Simulation summary

La2ZrN2S2 [I4/mmm] by r²SCAN (remark: has imaginary modes; without LO-TO splitting) -> highest phonon wavenumber at q = 0 (without LO–TO splitting) 551 1/cm